Simulation summary

* TaNbCN(11$\bar{2}$0) in No. 160, thickness t = 7.8 Å: DFT (PBEsol) surface energy γ 3.1 J/m2
* FePdSn4 in I422: DFT (PBEsol) ρ 9.127 g/cc, average nearest-neighbour interatomic distance 2.787 Å, unit-cell edge length a 6.450 Å, c-axis length 5.571 Å, mean Sn–neighbor distance (15 nearest neighbors) 3.210 Å